Computed values

Crystal; Space group; System; Method; Remark; Result
BeCdSeTe; P3m1, No. 156; point defect Sb_Te, 1 in every 9 substituted; DFT (r2SCAN); doubtful: it includes the strain energy of another functional's geometry; substitutional energy 1.92 eV
AlCoAg; I4mm, No. 107; (100)-oriented surface, 5.8-Å-thick slab; DFT-PBEsol; -; density of states within about 0.2 eV of the Fermi energy 1.114 states/eV per atom
SbGaSe2Te; R3m, No. 160; 2D sheet, number of layers: 3; PBE+D4; -; energy of cleavage 0.52 J m⁻²
ZrBe5; P6/mmm, No. 191; -; DFT-PBEsol; -; density of states within about 0.4 eV of the Fermi energy 0.254 states/eV per atom
In3GaSe3S; P3m1; -; PBE+D3(BJ); -; average volume per atom 27.2 Å³/atom
rhombohedral LaAlO3; R-3c; (11-20) surface, 5.4 Å film; DFT-PBEsol; -; electron affinity (EA) 2.19 eV
Ti2HfN3; I4/mmm, No. 139; (110)-oriented surface, 6.5-Å-thick slab; DFT-PBEsol; -; WF 2.63 eV
ordered In0.5Al0.5As0.5Sb0.5; P3m1, No. 156; (11-20)-oriented surface, 13.0-Å-thick slab; DFT (LDA); doubtful: it includes the strain energy of another functional's geometry; surface formation energy 0.63 J m⁻²
ordered GaP0.5As0.5; P3m1, No. 156; -; DFT-PBE; -; E_form -0.37 eV per atom
VNb2CN2; Amm2, No. 38; -; MACE-MPA-0 (machine-learned potential); -; average volume per atom 10.4 Å³/atom
D022 vanadium trialuminide; -; (100)-oriented surface, 3.8-Å-thick slab; PET-OMat-S (machine-learned potential); -; surface formation energy 1.78 J m⁻²
GeSiO4; Cmmm; N substituting for O (next to 2 Ge and 1 Si), under -1% of biaxial strain in the (001) plane ({001} on the underlying tetragonal axes), 12.5% N; DFT-PBEsol; doubtful; maximum atom-resolved spin moment 0.535 μB